With r2SCAN meta-GGA, we obtain for Y2ScZrN4 (P2/m) a width of the energy range where the principal components of Re ε differ in sign of 0.00 eV and a mean interband ε″ (800–2500 nm) of 0.89. With r2SCAN meta-GGA, we obtain for CuAu8Ga2 (C2/m) a width of the energy range where the principal components of Re ε differ in sign of 0.00 eV and a mean interband ε″ (800–2500 nm) of 39. With r2SCAN meta-GGA, we obtain for Ti3IrGa2 (P4/mmm) a width of the energy range where the principal components of Re ε differ in sign of 0.00 eV and a mean interband ε″ (800–2500 nm) of 40. With r2SCAN meta-GGA, we obtain for Ta4Nb3Mo (P4/mmm) a width of the energy range where the principal components of Re ε differ in sign of 0.00 eV and a mean interband ε″ (800–2500 nm) of 16. With r2SCAN meta-GGA, we obtain for CaPt3As (I4mm) a width of the energy range where the principal components of Re ε differ in sign of 0.00 eV and a mean interband ε″ (800–2500 nm) of 35. With r2SCAN meta-GGA, we obtain for Y2MgAu3Zn4 (P-4m2) a width of the energy range where the principal components of Re ε differ in sign of 0.00 eV and a mean interband ε″ (800–2500 nm) of 33. Calculations on Sr3Pd4Al2 (C2/m) with r2SCAN meta-GGA yield a width of the energy range where the principal components of Re ε differ in sign of 0.00 eV and a mean interband ε″ (800–2500 nm) of 34. Calculations on Mg3Rh3In (R-3m) with r2SCAN meta-GGA yield a width of the energy range where the principal components of Re ε differ in sign of 0.00 eV and a mean interband ε″ (800–2500 nm) of 22. With r2SCAN meta-GGA, we obtain for Pd2ZrAl (P4/mmm) a width of the energy range where the principal components of Re ε differ in sign of 0.00 eV and a mean interband ε″ (800–2500 nm) of 26. With r2SCAN meta-GGA, we obtain for BaRhSn5 (P4/mmm) a width of the energy range where the principal components of Re ε differ in sign of 0.00 eV and a mean interband ε″ (800–2500 nm) of 52. Calculations on Hf2Cu (C2/m) with r2SCAN meta-GGA yield a width of the energy range where the principal components of Re ε differ in sign of 0.00 eV and a mean interband ε″ (800–2500 nm) of 40. Calculations on LaPd8P2 (C2/m) with r2SCAN meta-GGA yield a width of the energy range where the principal components of Re ε differ in sign of 0.00 eV and a mean interband ε″ (800–2500 nm) of 41. Calculations on LaNi3Au2 (P6/mmm) with r2SCAN meta-GGA yield a width of the energy range where the principal components of Re ε differ in sign of 0.00 eV and a mean interband ε″ (800–2500 nm) of 44. With r2SCAN+rVV10, we obtain for PtBi2Te (Pnma) a width of the energy range where the principal components of Re ε differ in sign of 0.00 eV and a mean interband ε″ (800–2500 nm) of 51. With r2SCAN meta-GGA, we obtain for BaPtAg2In4 (R-3m) a width of the energy range where the principal components of Re ε differ in sign of 0.00 eV and a mean interband ε″ (800–2500 nm) of 32. With r2SCAN meta-GGA, we obtain for Sr2Zn3In6 (P-62m) a width of the energy range where the principal components of Re ε differ in sign of 0.00 eV and a mean interband ε″ (800–2500 nm) of 34.